First-principles data

Mo3AuN (space group No. 221) was studied in r2SCAN, where its real part of the relative permittivity at 633 nm equals -5.4 and its imaginary permittivity ε″ at 633 nm equals 26.
Within r2SCAN+rVV10, CaPb<sub>2</sub>SnCl<sub>8</sub> (space group #10) is found to have a shortest Ca–Cl bond length of 2.73 Å, a shortest Sn–Cl bond length of 2.81 Å and a shortest Pb–Cl bond length of 2.88 Å.
Within r2SCAN+rVV10, C<sub>19</sub>H<sub>16</sub>BrNO (space group #4) is found to have an absolute value of the nuclear quadrupole coupling constant of nitrogen of 2.54 MHz, a highest NQR transition frequency for N of 2.01 MHz, a zz component of the Br electric-field-gradient tensor in its principal axis system of 73.1 ×10²¹ V/m², a η<sub>Q</sub>(Br) of 0.09, an absolute value of the nuclear quadrupole coupling constant of bromine of 546 MHz and a highest NQR transition frequency for Br of 273 MHz.
Within r2SCAN, Heusler Ni<sub>2</sub>MnGe is found to have a shortest Ni–Ge bond length of 2.50 Å and a shortest Ni–Mn bond length of 2.50 Å.
Within r2SCAN, NbPtSi (space group #189) is found to have a reflectance at a wavelength of 450 nm of 46 %, a reflectance at a wavelength of 550 nm of 52 %, a reflectance at a wavelength of 633 nm of 50 % and a reflectance at a wavelength of 650 nm of 50 %.
Within r2SCAN+rVV10, C<sub>15</sub>H<sub>12</sub>ClNO<sub>2</sub> (space group #5) is found to have a zz component of the N electric-field-gradient tensor in its principal axis system of -7.56 ×10²¹ V/m², a η<sub>Q</sub>(N) of 0.38, an absolute value of the nuclear quadrupole coupling constant of nitrogen of 3.74 MHz, a highest NQR transition frequency for N of 3.15 MHz, a zz component of the Cl electric-field-gradient tensor in its principal axis system of 34.9 ×10²¹ V/m² and a η<sub>Q</sub>(Cl) of 0.13.
Within r2SCAN+rVV10, SrAg<sub>2</sub>SnSe<sub>2</sub>S<sub>2</sub> (space group #5) is found to have a DOS-weighted average of E − E<sub>VBM</sub> over occupied Se 4p states of -3.68 eV, a n(S 3p) per atom summed over filled states of 4.9 and a DOS-weighted average of E − E<sub>VBM</sub> over occupied S 3p states of -3.83 eV.
Within r2SCAN, Sc2MnPt3Si4 (space group P-4m2) is found to have an elastic stiffness C11 of 208 GPa, an elastic stiffness C12 of 106 GPa, an elastic stiffness C13 of 132 GPa, an elastic stiffness C33 of 250 GPa, an elastic stiffness C44 of 63.0 GPa and an elastic stiffness C66 of 77.1 GPa.
UO2(O2)·4H2O (space group C2/c) was studied in r2SCAN+rVV10, where its shortest O–H bond length equals 0.98 Å, its O–O nearest-neighbor distance equals 1.44 Å and its shortest U–O bond length equals 1.80 Å.
Within r2SCAN, Ba<sub>2</sub>Pt<sub>2</sub>Ga (space group #15) is found to have an elastic stiffness C46 of 3.9 GPa.
Within r2SCAN+rVV10, CsNaIn2I4 (space group P2/m) is found to have a n(Cs 5p) per atom summed over filled states of 6.0, a DOS-weighted average of E − E<sub>VBM</sub> over occupied Cs 5p states of -8.21 eV, a n(In 5s) per atom summed over filled states of 2.0, a DOS-weighted average of E − E<sub>VBM</sub> over occupied In 5s states of -3.10 eV, a n(In 5p) per atom summed over filled states of 0.9 and a n(I 5p) per atom summed over filled states of 5.5.
Cs3Tl2I2Br5 (space group I4/mmm) was studied in HSE06, where its calculated band gap equals 0.00 eV.
AgInBr4 (space group P-42c) was studied in r2SCAN+rVV10, where its band gap pressure coefficient equals -139 meV/GPa, its calculated band-gap deformation potential dE_g/d ln V equals 1.71 eV, its calculated change in the smallest direct energy gap per unit volumetric strain equals 1.71 eV and its K equals 12.3 GPa.
CsMgPO4 (space group P21/c) was studied in r2SCAN, where its electron effective mass along a direction 19° from the reciprocal axis c* equals 0.45 m₀, its m<sub>e</sub>* at 19° from a equals 0.46 m₀ and its electron effective mass along b equals 0.48 m₀.
Within r2SCAN, Ti<sub>4</sub>Fe<sub>3</sub>Ni (space group #47) is found to have a normalized volume derivative of the magnetic moment, (V/M)(dM/dV) of 5.01 and a K of 130 GPa.
Within r2SCAN+rVV10, C<sub>12</sub>H<sub>14</sub>Cl<sub>2</sub>N<sub>2</sub>OSZn (space group #2) is found to have a m<sub>e</sub>* at 3° from a of 12 m₀, an effective electron mass at 12° to the [011] direction of 17 m₀ and an effective electron mass at 15° to the [01−1] direction of 23 m₀.
Within r2SCAN+rVV10, USeI (space group #59) is found to have a mean atoms-in-molecules (AIM) basin volume for U of 23.5 Å³, a mean atoms-in-molecules (AIM) basin volume for Se of 37.4 Å³ and a mean atoms-in-molecules (AIM) basin volume for I of 51.7 Å³.
Co<sub>2</sub>Ni<sub>3</sub>Pt<sub>3</sub> (space group #71) was studied in r2SCAN, where its (ρλ)_max (worst transport axis) equals 10.4 ×10⁻¹⁶ Ω m² and its transport spin polarization P<sub>t</sub> equals 11 %.
Within r2SCAN, SrLa2In6 (space group P6/mmm) is found to have an unscreened free-electron (Drude) plasma energy of 4.00 eV, an unscreened plasma energy (minimum over polarisation directions) of 3.66 eV, a ħω of the lowest plasmon of 11.90 eV, a −ε′/ε″ (633 nm) of 0.32, a solar absorptivity of the opaque material of 41 % and a daylight transmission at 10 nm thickness of 28 %.
Within r2SCAN, Sc<sub>2</sub>Zr<sub>5</sub>In (space group #38) is found to have a real part of the relative permittivity at 633 nm of -3.2 and an imaginary permittivity ε″ at 633 nm of 20.
Ba<sub>3</sub>Tc<sub>2</sub>O<sub>9</sub> (space group #166) was studied in r2SCAN, where its mean atomic spin moment of technetium including its induced spin density equals 1 μ_B.
YScF<sub>6</sub> (space group #225) was studied in r2SCAN, where its band gap pressure coefficient equals 67.9 meV/GPa, its calculated band-gap deformation potential dE_g/d ln V equals -5.91 eV, its calculated change in the smallest direct energy gap per unit volumetric strain equals -5.91 eV and its K equals 87.0 GPa.
Within r2SCAN shifted to the HSE06 gap, MgMnMo2N4 (space group P2/c) is found to have an index of refraction at 589 nm approximately perpendicular to the bc-plane of 3.54, a n(589 nm) at 7° from c of 4.12 and a RI at 589 nm (along b) of 4.13.
Within r2SCAN, Chevrel-phase NaMo<sub>6</sub>Se<sub>8</sub> is found to have an interband part of Im ε(ω) at a photon energy of 3 eV of 12 and an interband part of Im ε(ω) at a photon energy of 5 eV of 12.
Within r2SCAN with spin–orbit coupling, pyrochlore Y<sub>2</sub>Pt<sub>2</sub>O<sub>7</sub> is found to have a hole-band spin splitting of 0.00 meV, a valence-band linear Rashba/Dresselhaus spin-splitting coefficient of 0.00 eV Å, a conduction-band spin splitting of 0.00 meV and a conduction-band spin-splitting coefficient α of 0.00 eV Å.
Y<sub>2</sub>Ag<sub>2</sub>Al<sub>3</sub> (space group #63) was studied in r2SCAN, where its reflectance at a wavelength of 450 nm equals 44 %, its reflectance at a wavelength of 550 nm equals 54 %, its reflectance at a wavelength of 633 nm equals 52 % and its reflectance at a wavelength of 650 nm equals 51 %.
Within r2SCAN, Sc<sub>10</sub>Ga<sub>3</sub>Bi<sub>3</sub> (space group #189) is found to have a formation energy from the elements of -0.66 eV per atom.
Ta<sub>5</sub>Sb (space group #65) was studied in r2SCAN, where its bare plasma frequency ω<sub>pl</sub> equals 3.90 eV, its rms electron group velocity at E<sub>F</sub> equals 4.00 ×10⁵ m/s, its ρ<sub>0λ</sub> product equals 14.6 ×10⁻¹⁶ Ω m², its minimum plasma frequency equals 3.23 eV, its largest principal value of ω<sub>p</sub> equals 4.65 eV and its product of resistivity and electron mean free path along the most favourable axis equals 10.7 ×10⁻¹⁶ Ω m².
Within r2SCAN+rVV10, C30H22Cl6N6Pd (space group P-1) is found to have an average electron effective mass of 11.00 m₀.
Within r2SCAN, Ca3GaAlSi2 (space group No. 44) is found to have an average Ca Bader charge of 1.37 e, an average Ga Bader charge of -1.18 e, an average Al Bader charge of 0.99 e and an average Si Bader charge of -1.96 e.
niobium-germanium (Nb<sub>3</sub>Ge) (space group #82) was studied in r2SCAN, where its reflectance at a wavelength of 450 nm equals 53 %, its reflectance at a wavelength of 550 nm equals 55 %, its reflectance at a wavelength of 633 nm equals 57 % and its reflectance at a wavelength of 650 nm equals 58 %.
Within r2SCAN, BaLa<sub>2</sub>TeO<sub>7</sub> (space group #14) is found to have an elastic stiffness C11 of 124 GPa, an elastic stiffness C12 of 59.0 GPa, an elastic stiffness C13 of 64.0 GPa, an elastic stiffness C22 of 181 GPa, an elastic stiffness C23 of 60.5 GPa and an elastic stiffness C33 of 191 GPa.